First-principles data

Compound & Space group & Case & Theory & Result \\
\hline
CoAl3 & C2/m, monoclinic & (010) slab, no spin & r2SCAN & surface energy 1.7 J/m2 \\
CoPdSi & F-43m, cubic & - & PBEsol & E_f -0.4 eV/atom \\